Simulation summary

crystal	space group	system	method	remark	result
*SiI3N(CH3)2 → *N(CH3)2 + *SiI3 on the Si-terminated (112) facet of tetragonal-phase WSi2	-	-	r²SCAN+rVV10//rev-vdW-DF2	the same calculation in rev-vdW-DF2 missed its lab check; only an estimate, as no saddle converged; further bonds break past the saddle	activation energy (E_a) relative to the adsorbed reactant state 0.36 eV; saddle-point energy with respect to the gaseous reactant -0.89 eV
rearranged form of α-cristobalite SiO2(101) with NH2, after replacing 0.6 NH2 per nm² by Cl	-	cell area 1.63 nm²	r²SCAN+rVV10	from a provisional projection; the surface is metastable, as it has a lower form	initial-state average ICOHP of the back bonds to O left unbroken, for surface Si that gains 1 added Cl neighbours -8.87 eV; mean ICOHP per intact Si–O back bond in the modified surface, surface Si carrying 1 added Cl -8.95 eV
the second transition state in the aqueous cleavage of the Si-N bond of Si(NH2)2F-NHSiH3 (a cluster model of silicon nitride) by H2PO4⁻	-	3 further explicit waters, etchant at 1 mol/L, associative path; at this point: H transfer	B3LYP-D4/C-PCM	-	r(Si–N_leaving) 1.876 Å; unsigned wavenumber of the imaginary mode 978 cm^-1
fluorinated α-Al2O3(0001) with 10.2 F/nm²	-	reaction Al* + 3 F* + 3 Si(CH3)3(OCH3)(g) → Al vacancy + Al(OCH3)3(g) + 3 SiF(CH3)3(g) at a top Al atom (originally bonded to 3 F and 3 O), restructured surface, 1.37 nm² supercell	rev-vdW-DF2//r²SCAN+rVV10	r2SCAN+rVV10 missed its lab check on which materials etch; the starting site has a lower form; the surface has many rebuilt forms, and lower ones may exist	ΔE_overall per atom removed 4.00 eV
tungsten (W)	Im-3m	unsupported 1.11-nm-thick nanosheet with (100) faces, made, 7-atomic-layer film with current flowing along [011] at 300 K	RPBE on rescaled r²SCAN geometries	not checked against measurements; the relaxation wasn't fully converged; functionals differ widely on its moments	G_ball/W 13.3 G₀/nm; specific ballistic conductance G_b/A 0.919 ×10¹⁵ S/m²; ratio of ballistic conductance per cross-sectional area to that of the bulk 1.12; CRTA conductivity divided by the bulk value at identical τ 0.533
amorphous Si3N4 with 4.3 NH2 and 4.3 NH per nm²	-	reaction [C4H10N]H* + Ru(EtCp)2 → [C4H10N]Ru(EtCp)* + EtCpH (Ru(EtCp)2 = bis(ethylcyclopentadienyl)ruthenium) at a full inhibitor layer of butylamine (bound by BuNH2 → C4H11N*; 1.7 per nm²), 1.16 nm² cell, gas at 10 Pa	transition-state theory on ωB97M-V//r²SCAN+rVV10	not checked against measurements; a spectator ligand has slipped on or left its metal; an unconfirmed saddle; its edge-sharing tetrahedra may be unusually reactive; one patch of a glass that a learned potential made; other bonds change too; the slab has a lower form; with estimated vibrations	common logarithm of the net per-site reaction rate in s⁻¹ at 150 °C, competition from other reactions ignored -36.6; common logarithm of the net per-site reaction rate in s⁻¹ at 250 °C, competition from other reactions ignored -29.6; common logarithm of the net per-site reaction rate in s⁻¹ at 350 °C, competition from other reactions ignored -25.1
aqueous complexation reaction [Ga(H2O)6]³⁺ + HS⁻ = [Ga(HS)(H2O)5]²⁺ + H2O	-	ligand, in any protonation state: sulfide	r²SCAN-D4/SMD//B3LYP-D4 with no outer waters	the same calculation in ωB97M-V/SMD missed its lab check; the method's mean absolute error on like measurements is 8.8 log units	binding constant expressed as log10 K at 25 °C 18.1
a-In–Ga–Zn–O with cation ratio In:Ga:Zn = 5:1:3	-	In atom (with a share of the trapped electrons; neighbours O at 2.15, 2.16, 2.35 and 2.35 Å; nearest metal Zn at 2.96 Å; 1.63 Å from the defect) at an O vacancy holding one H (charge -1; as H on metal; the missing O was bonded to 1 Ga and 2 Zn; nearest metals In at 1.6 Å, In at 1.8 Å, Zn at 1.9 Å, Zn at 3.5 Å and In at 3.6 Å)	DFT (r2SCAN)	not checked against measurements; a learned potential made the glass; it may ionize in a larger cell; metals trap two of the electrons, and in HSE06 such forms are almost never as stable as charge +1; without the cell's charged background, about 0.2 eV higher per unit of positive charge; with the core hole its sign may differ	In 1s XPS binding energy shift (initial-state approximation) referenced to the mean of all In sites in the defect-free film 0.28 eV; initial-state contribution to the In 1s binding energy shift, referenced to the same atom with no defect present 0.35 eV
dihafnium silicide (Hf2Si)	I4/mcm	missing Si atom (VSi)	DFT (PBEsol)	the same calculation in r2SCAN missed its lab check on diffusion in compounds	effective defect formation energy in the stoichiometric compound at 300 °C 2.58 eV
OH-terminated m-HfO2(001) (7.6 bridging OH nm⁻²)	-	surface O atom (bonded to H and 2 Hf, and to Sn of the adsorbate; 0.1 Å above the adsorbate-free surface's top heavy atom) beside the adsorbed product of the step O-H* + Sn(NMe2)4 → O-Sn(NMe2)3* + HNMe2, at a coverage of 0.95/nm²	HSE06 ΔSCF on r²SCAN+rVV10 geometries	its lab check passed, but had no case like this; the product may have lower forms	O 1s core-electron binding energy (CEBE) from the adsorbate-free substrate's vacuum level on a scale anchored to one measured line 537.15 eV; O 1s binding energy shift relative to the substrate peak 1.83 eV
vacancy-compensated Lu-doped Pca2₁ ZrO2, Lu on 6.25% of cation sites and vacancies on 1.56% of O sites	-	single-domain (001) epitaxial film at 0% in-plane biaxial strain, single Zr30Lu2O63 SQS, 1 ∥ long axis, 3 ∥ polarization defined relative to the fluorite phase	DFT (r2SCAN)	not checked against measurements	elastic stiffness coefficient c44 (Voigt notation) 80 GPa; elastic stiffness coefficient c55 (Voigt notation) 74 GPa; elastic stiffness coefficient c66 (Voigt notation) 108 GPa
aqueous half-reaction [Fe(C5H7O2)(H2O)4]²⁺ + e⁻ ⇌ [Fe(C5H7O2)(H2O)4]⁺	-	ligand, in any protonation state: acetylacetonate	ωB97M-V/C-PCM//B3LYP-D4 with no outer waters and a literature proton hydration energy	the same calculation in ωB97M-V/SMD missed its lab check	E⁰ vs. standard hydrogen electrode 1.58 V
the transition state for diffusion of O into the Ta(110) surface	-	1.6 O atoms/nm², between its most stable site up to 2.15 Å deep and that 2.15 to 4.3 Å deep	rev-vdW-DF2	-	O height above the topmost atoms of the clean surface -1.53 Å; O–Ta nearest-neighbour distance 1.97 Å; AIM atomic charge q_O -1.29 e
ZnO (P63mc) with Al on 2.78% of the Zn sites (1.2×10²¹ cm⁻³)	-	periodic array of neutral dopants, at the undoped r2SCAN lattice, no spin-orbit coupling	TASK on r²SCAN geometries	not checked against measurements	dopant-induced VB edge shift (host-core reference) -0.034 eV; retained spectral weight at the valence band maximum (VBM) 89 %; VBM weight on Al 0.0 %; host-core-aligned shift of the conduction band minimum (CBM) with doping -0.080 eV; remaining spectral weight at the bottom of the conduction band 100 %; proportion of the CBM wavefunction residing on Al 0.8 %
tetragonal (P42/nmc) HfO2 co-doped with Al on 3.12% and Gd on 3.12% of the cation sites, with compensating vacancies on 1.56% of the O sites	-	fully relaxed, single Hf30AlGdO63 SQS	r²SCAN+rVV10	not checked against measurements; the tetragonal cell is distorted, and is tetragonal only on average; 4f levels left out	calculated VBM–CBM gap (counting any defect levels) 4.93 eV
nickeline (NiAs)	P63/mmc	-	DFT (PBEsol)	not checked against measurements; the lattice has imaginary phonons at 295 K in one or more functionals	ρλ along the a axis at constant λ 8.21 ×10⁻¹⁶ Ω m²; c-axis ρ₀λ figure of merit in the constant-mean-free-path approximation 7.61 ×10⁻¹⁶ Ω m²; (ρ₀λ)_avg, average over transport directions, constant mean free path 8.00 ×10⁻¹⁶ Ω m²